Calculated properties

Calculations on the gas-phase electron–CClBr$_2$ collision process yielding the CClBr⁺ fragment ion, a neutral Br atom and 2 free electrons with ωB97M-V//ωB97X-D3(BJ) (remark: not checked against measurements) yield a 0 K thermochemical threshold energy of 11.15 eV.

Calculations on the gas-phase dissociative electron attachment e⁻ + SnH2(iPr) → SnH2⁻ + iPr with PBE0-D3(BJ)//ωB97X-D3(BJ) (remark: not checked against measurements) yield a 0 K thermochemical threshold energy of 0.16 eV.

Calculations on the dipolar dissociation (DD) channel e⁻ + TiF$_3$ → F⁻ + [TiF$_2$]⁺ + e⁻ (gas phase) with PBE0-D3(BJ)//ωB97X-D3(BJ) (remark: not checked against measurements) yield a 0 K thermochemical threshold energy of 10.88 eV.

Calculations on the gas-phase dissociative ionization e⁻ + SiF(NHMe) → SiF⁺ + NHMe + 2 e⁻ with PBE0-D3(BJ)//ωB97X-D3(BJ) (remark: not checked against measurements) yield a 0 K thermochemical threshold energy of 11.78 eV.

With CCSD(T)//ωB97X-D3(BJ), we obtain for the AsBr2 + F⁻ channel of DEA to gaseous AsFBr2 (remark: not checked against measurements) a 0 K thermochemical threshold energy of 1.10 eV.

With ωB97M-V//ωB97X-D3(BJ), we obtain for the dipolar dissociation (DD) channel e⁻ + GeCl$_2$(OH)$_2$ → Cl⁻ + [GeCl(OH)$_2$]⁺ + e⁻ (gas phase) (remark: not checked against measurements) a 0 K thermochemical threshold energy of 8.36 eV.

Calculations on the gas-phase dissociative ionization e⁻ + Al(C5Me5)Me2 → Al(C5Me5)Me + CH3⁺ + 2 e⁻ with PBE0-D3(BJ)//ωB97X-D3(BJ) (remark: not checked against measurements) yield a 0 K thermochemical threshold energy of 13.13 eV.

Calculations on the process PH$_2$I(g) + e⁻ → PH$_2$(g) + I⁺(g) + 2e⁻ with B2GP-PLYP-D3(BJ)//ωB97X-D3(BJ) (remark: not checked against measurements) yield a 0 K thermochemical threshold energy of 12.34 eV.

Calculations on the gas-phase dissociative ionization e⁻ + InMe2Ph → InMe2⁺ + Ph + 2 e⁻ with ωB97M-V//ωB97X-D3(BJ) (remark: not checked against measurements) yield a 0 K thermochemical threshold energy of 9.04 eV.

Calculations on the gas-phase dissociative ionization e⁻ + InH2(OH) → InH2 + OH⁺ + 2 e⁻ with B2GP-PLYP-D3(BJ)//ωB97X-D3(BJ) (remark: not checked against measurements) yield a 0 K thermochemical threshold energy of 16.86 eV.

With r²SCAN-D4//ωB97X-D3(BJ), we obtain for the gas-phase dissociative ionization e⁻ + MnMe → Mn⁺ + CH3 + 2 e⁻ (remark: not checked against measurements; a ground state's spin is unsure) a 0 K thermochemical threshold energy of 8.62 eV.

With B2GP-PLYP-D3(BJ)//ωB97X-D3(BJ), we obtain for dissociative ionization of gaseous Te(NH$_2$) by electron impact yielding Te⁺ + NH$_2$ + 2 e⁻ (remark: not checked against measurements) a 0 K thermochemical threshold energy of 11.08 eV.

With CCSD(T)//ωB97X-D3(BJ), we obtain for dissociative electron attachment to gas-phase CFClI$_2$ yielding F⁻ and CClI$_2$ (remark: not checked against measurements) a 0 K thermochemical threshold energy of 0.94 eV.

Calculations on electron attachment to an isolated Ti(NH$_2$)$_2$ molecule with dissociation into neutral Ti(NH$_2$) and the NH$_2$⁻ anion with PBE0-D3(BJ)//ωB97X-D3(BJ) (remark: not checked against measurements) yield a 0 K thermochemical threshold energy of 3.39 eV.

With B2GP-PLYP-D3(BJ)//ωB97X-D3(BJ), we obtain for the gas-phase ion-pair formation e⁻ + SiF(NMe2)3 → SiF(NMe2)2⁺ + NMe2⁻ + e⁻ (remark: not checked against measurements) a 0 K thermochemical threshold energy of 9.63 eV.

With ωB97M-V//ωB97X-D3(BJ), we obtain for the gas-phase dissociative electron attachment e⁻ + NiO2 → NiO + O⁻ (remark: not checked against measurements; a ground state's spin is unsure) a 0 K thermochemical threshold energy of 1.54 eV.

Calculations on the process IrOBr$_4$(g) + e⁻ → IrOBr$_3$(g) + Br⁺(g) + 2e⁻ with r²SCAN-D4//ωB97X-D3(BJ) (remark: not checked against measurements) yield a 0 K thermochemical threshold energy of 13.07 eV.

Calculations on the gas-phase dissociative electron attachment e⁻ + GeCp(OH) → Ge(OH) + Cp⁻ with B2GP-PLYP-D3(BJ)//ωB97X-D3(BJ) (remark: not checked against measurements) yield a 0 K thermochemical threshold energy of 1.08 eV.

With ωB97M-V//ωB97X-D3(BJ), we obtain for the gas-phase dissociative ionization e⁻ + CO → C⁺ + O + 2 e⁻ (remark: not checked against measurements) a 0 K thermochemical threshold energy of 22.43 eV.

With PBE0-D3(BJ)//ωB97X-D3(BJ), we obtain for the gas-phase dissociative electron attachment e⁻ + SiEt(NMe2)3 → Si(NMe2)3 + C2H5⁻ (remark: not checked against measurements) a 0 K thermochemical threshold energy of 3.94 eV.

Calculations on the gas-phase dissociative ionization e⁻ + SbClBr2 → SbClBr⁺ + Br + 2 e⁻ with CCSD(T)//ωB97X-D3(BJ) (remark: not checked against measurements) yield a 0 K thermochemical threshold energy of 10.91 eV.

With PBE0-D3(BJ)//ωB97X-D3(BJ), we obtain for the gas-phase ion-pair formation e⁻ + TaCl3(OEt) → TaCl3⁻ + OEt⁺ (rearranged) + e⁻ (remark: not checked against measurements; a ground state's spin is unsure) a 0 K thermochemical threshold energy of 9.43 eV.

With r²SCAN-D4//ωB97X-D3(BJ), we obtain for the gas-phase dissociative ionization e⁻ + NH2I → NHI⁺ + H + 2 e⁻ (remark: not checked against measurements; a ground state's spin is unsure) a 0 K thermochemical threshold energy of 13.28 eV.

Calculations on the gas-phase dissociative ionization e⁻ + SiMe3(iBu) → SiMe2(iBu) + CH3⁺ + 2 e⁻ with r²SCAN-D4//ωB97X-D3(BJ) (remark: not checked against measurements) yield a 0 K thermochemical threshold energy of 13.73 eV.